Ti2Cd7B2 (P-6m2) by r²SCAN → shear modulus μ 32 GPa, Young modulus 81 GPa
U2ReOs2 (Cmcm), no spin by r²SCAN → shear modulus μ 92.9 GPa, Young modulus 247 GPa